Ge₂IrNi₂Pd (P-6m2, #187) by HSE → density of states within about 0.2 eV of the Fermi energy 0.427 states/eV per atom